Simulation summary

strontium cobalt niobium oxide (Sr3CoNb2O9) (C2/m) was studied in HSE06 hybrid DFT, where its computed bandgap energy equals 3.0 eV.